Calculated properties

compound; symmetry; system; theory; result
NaCl-type BiSc; -; -; PBE; "second-order elastic constant C44 20.70 GPa; Voigt-Reuss-Hill Poisson ratio ν_VRH 0.276; v_L (polycrystal) 3.613 km s⁻¹; S-wave velocity of the polycrystalline material 2.011 km s⁻¹; θ_D from the mean sound velocity 221.1 K"
Y2SrTiO6; R32; at 8 GPa; PBEsol; average volume per atom 13.5 A^3/atom